Ru₃Ta₂ (Fmmm, No. 69) / HSEsol+SOC / volume: 15.2 Å³ per atom
N₆Ta₂VZr₃ (P6̄m2, No. 187) / LAK / volume: 11.3 Å³ per atom
Nb₆NiPt (Pm3̄, No. 200) / DFT-r2SCAN / density: 10.01 g/cm³ / mean distance to the nearest neighbour: 2.624 Å / lattice constant a: 5.125 Å / mean distance from the Nb site to its 14 nearest neighbours: 2.978 Å
Mn₇Pd (Fm3̄m, No. 225) / DFT (LDA) / density of states within about 0.2 eV of the Fermi level: 1.587 states/eV per atom / largest spin moment on one atom: 0.000 μB